Simulation summary

Compound & Symmetry & System & Method & Remark & DOS near EF (about ±0.2 eV) [states/eV per atom] \\
\hline
tetragonal FeS & - & atomically thin sheet, 5 layers & r2SCAN+rVV10 & doubtful & 0.485 \\
CoAgSi4 & R-3m & (11-20) surface, 3.8 Å film & GGA-PBEsol & - & 0.592 \\
La1 Mg2 Ni1 (001) & Cmcm & 4.1 Å film & GGA-PBEsol & - & 0.941 \\
CrB-type ZrNi (001) & - & 10.2 Å film & GGA-PBE & - & 0.883 \\
Bi3 Na1 & P6_3/mmc & - & AM05 & - & 0.482 \\
4H-Cu & P63/mmc & (0001) surface, 18.7 Å film & GGA-PBE & - & 0.327 \\
V2AlC MAX phase (10-10) & P6_3/mmc & 12.6 Å film & r²SCAN & - & 0.695 \\
Bi3 S1 Se2 (11-20) & P-3m1 & 6.8 Å film & GGA-PBEsol & doubtful & 0.568 \\
Si1 Ti1 & - & thin film exposing the (010) face, about 8 Å thick & GGA-PBE & - & 0.839 \\
Bi1 In1 & - & thin film exposing the (100) face, about 12 Å thick, with As for the outermost Bi & GGA-PBE & doubtful & 0.288 \\
C14 YOs2 & P63/mmc & (10-10) surface, 13.6 Å film & GGA-PBEsol & - & 1.179 \\
TaNbN & P4/nmm & (100) surface, 4.7 Å film & GGA-PBE & - & 0.795 \\
Ca2AgSi & - & (010) film, about 8 Å thick (on the ordered crystal's own axes), with Hg for the outermost Ag & PBE+rVV10L & - & 0.640 \\
V2CN & P4/mmm & (110) surface, 6.2 Å film & r²SCAN & - & 0.866 \\
ReFe3 & P63/mmc & (10-11) surface, 8.8 Å film & r²SCAN & doubtful & 1.087 \\
Hf4 Sn1 Zn1 & C2/m & - & DFT-LDA & - & 0.489 \\